Computed values

SnSi4 (R3m), +1.5% biaxial strain in the (0001) plane by r2SCAN => elastic strain energy 5.792 meV per atom, direction-averaged in-plane stress σ_ip (positive for tension) 2.642 GPa